{"formula": "ZnMn₈Ta₃", "sg": "P3m1", "xc": "GAM", "magnetic moment [μB/atom]": 0.53}
{"formula": "Pd₃Pt₂Fe₃", "sg": "P-4m2", "xc": "DFT (LDA)", "magnetic moment [μB/atom]": 1.32}
{"formula": "RuAl4Ni5", "sg": "P3m1", "case": "on the lattice of RuCo4Ni5", "xc": "DFT-PBEsol", "magnetic moment [μB/atom]": 0.17}
{"formula": "tetragonal Ru₂Sr₃O₇", "case": "(110) in-plane biaxial strain of -2%", "xc": "DFT-r2SCAN", "magnetic moment [μB/atom]": 0.34}
{"formula": "ZnPt₄Cr", "sg": "P4/mmm", "xc": "DFT-HSE06", "remark": "not the ground state", "magnetic moment [μB/atom]": 0.54}
{"formula": "Pt₆RuMn", "sg": "Fm-3m", "xc": "DFT-PBEsol", "magnetic moment [μB/atom]": 0.00}
{"formula": "Fe2NiAlC", "sg": "P4/mmm", "xc": "DFT-HSE06", "magnetic moment [μB/atom]": 0.99}
{"formula": "RuFeK₂O₆", "sg": "R3m", "xc": "DFT-HSE06", "magnetic moment [μB/atom]": 0.20}